Computed values

With PBEsol+SOC, we obtain for a Ti-for-Cd substitution (Ti_Cd) in zinc-blende cadmium(II) sulfide (space group F-43m) (1 in 16) (remark: doubtful: the moment doesn't fit the electron count, so bands are partly filled on this k-mesh) a cell spin magnetic moment of 1.899 μB, a largest atomic spin magnetic moment of 1.340 μB and a largest single-atom μ_orb (magnitude) of 0.037 μB.
Calculations on a Sb-for-Ca substitution (Sb_Ca) in sodalite-type C4A3 (1 in 8) with HSE06 hybrid DFT yield a cell spin magnetic moment of 1 μB.
Calculations on a Te-for-Bi substitution (Te_Bi) in rhombohedral RbInBiH (space group R3m) (1 in 8) with vdW-DF2 (remark: doubtful) yield a cell spin magnetic moment of 0.404 μB and a largest atomic spin magnetic moment of 0.036 μB.
Calculations on a Ge-for-Bi substitution (Ge_Bi) in a sheet of SrBiSe2F (1 in 4) with r2SCAN+rVV10 (remark: doubtful) yield a cell spin magnetic moment of 0.125 μB and a largest atomic spin magnetic moment of 0.028 μB.
With r2SCAN+rVV10, we obtain for a neutral Ar interstitial in CaMnGe2O7 (space group C2) (33-atom cell) a cell spin magnetic moment of 9 μB and a largest atomic spin magnetic moment of 2.638 μB.
Calculations on a Mg-for-Bi substitution (Mg_Bi) in trigonal SrBi2O6 (space group P-31m) (1 in 6) with WC yield a cell spin magnetic moment of 3 μB and a largest atomic spin magnetic moment of 0.424 μB.
Calculations on a neutral Ba vacancy (V_Ba) in trigonal BaMnPtO6 (space group P312) (54-atom cell) with r2SCAN meta-GGA yield a cell spin magnetic moment of 4 μB and a largest atomic spin magnetic moment of 2.356 μB.
With DFT (PBEsol), we obtain for a Bi-for-Te substitution (Bi_Te) (site 2 of 6) in monoclinic CsSiTe3 (space group Cc) (1 in 24) (remark: doubtful) a cell spin magnetic moment of 0.333 μB and a largest atomic spin magnetic moment of 0.091 μB.
Calculations on a P-for-S substitution (P_S) in tetragonal BeZnS2 (space group P-4m2) (1 in 16) with HLE16 yield a cell spin magnetic moment of 0.999 μB and a largest atomic spin magnetic moment of 0.362 μB.
Calculations on a Ru-for-W substitution (Ru_W) in 2H-tungsten(IV) telluride (25% Ru) with LC-ωPBE (remark: doubtful) yield a cell spin magnetic moment of 0.250 μB and a largest atomic spin magnetic moment of 0.232 μB.
Calculations on a neutral Cd vacancy (V_Cd) (site 2 of 8) in rhombohedral ordered CdS0.5Se0.5 (space group R3m) (48-atom cell) with r2SCAN+D3(BJ)-ATM (remark: doubtful) yield a cell spin magnetic moment of 0.230 μB and a largest atomic spin magnetic moment of 0.078 μB.
Calculations on a Ti-for-Sb substitution (Ti_Sb) in rhombohedral SnSb2Te4 (space group R-3m) (1 in 8) with rVV10 yield a cell spin magnetic moment of 0.997 μB and a largest atomic spin magnetic moment of 0.860 μB.
Calculations on a Hf-for-Zr substitution (Hf_Zr) in monoclinic AgFeZr2F11 (space group C2/m) (1 in 4) with r2SCAN+rVV10 yield a cell spin magnetic moment of 8 μB and a largest atomic spin magnetic moment of 3.563 μB.
Calculations on a neutral O interstitial in RaB2PbO6 (space group R-3) (40-atom cell) with r2SCAN meta-GGA yield a cell spin magnetic moment of 2 μB and a largest atomic spin magnetic moment of 0.783 μB.
Calculations on an Al-for-Mg substitution (Al_Mg) in monoclinic MgBrAt (space group C2/m) (1 in 12) with r2SCAN+D4 yield a cell spin magnetic moment of 1 μB and a largest atomic spin magnetic moment of 0.271 μB.
Calculations on a neutral In vacancy (V_In) (site 2 of 7) in rhombohedral In7P3As4 (space group R3m) (42-atom cell) with DFT (PBEsol) (remark: doubtful: the moment doesn't fit the electron count, so bands are partly filled on this k-mesh) yield a cell spin magnetic moment of 0.667 μB and a largest atomic spin magnetic moment of 0.108 μB.
With DFT (PBEsol), we obtain for a Ti-for-vanadium substitution (Ti_V) in monoclinic K2H2VOF5 (space group C2/c) (1 in 4) (remark: doubtful: the moment doesn't fit the electron count, so bands are partly filled on this k-mesh) a cell spin magnetic moment of 5.798 μB and a largest atomic spin magnetic moment of 1.683 μB.
Calculations on a neutral Sb vacancy (V_Sb) (site 3 of 3) in orthorhombic InGa5As3Sb3 (space group Pmm2) (24-atom cell) with DFT (PBEsol) (remark: doubtful) yield a cell spin magnetic moment of 0.166 μB and a largest atomic spin magnetic moment of 0.018 μB.
With GAM, we obtain for a neutral Ti vacancy in TiVO3 (space group R3c) (40-atom cell) a cell spin magnetic moment of 1.995 μB and a largest atomic spin magnetic moment of 2.110 μB.
With rVV10, we obtain for a Co-for-Zr substitution (Co_Zr) in orthorhombic zirconium pentatelluride (ZrTe5) (space group Cmcm) (1 in 6) (remark: doubtful: the moment doesn't fit the electron count, so bands are partly filled on this k-mesh) a cell spin magnetic moment of 3.5 μB and a largest atomic spin magnetic moment of 2.014 μB.
Calculations on V substituting for Ti (site 1 of 3) in HfTi3C2N2 (space group P4mm) (1 in 12) with r2SCAN meta-GGA (remark: doubtful) yield a cell spin magnetic moment of 1.397 μB and a largest atomic spin magnetic moment of 1.575 μB.
Calculations on a Co-for-vanadium substitution (Co_V) (next to 6 N) in trigonal Zr4V2C3N3 (space group P3m1) (1 in 6) with r2SCAN+rVV10 (remark: doubtful) yield a cell spin magnetic moment of 5.346 μB.
Calculations on a Ge-for-Ga substitution (Ge_Ga) (site 3 of 4) in monoclinic CdGa5Al5O16 (space group Cm) (1 in 5) with r2SCAN+D3(BJ) (remark: doubtful: the moment doesn't fit the electron count, so bands are partly filled on this k-mesh) yield a cell spin magnetic moment of 0.875 μB and a largest atomic spin magnetic moment of 0.206 μB.
Calculations on a neutral Sc vacancy (V_Sc) in monoclinic ScInGaN3 (space group Cc) (36-atom cell) with OFR2 yield a cell spin magnetic moment of 3 μB and a largest atomic spin magnetic moment of 0.573 μB.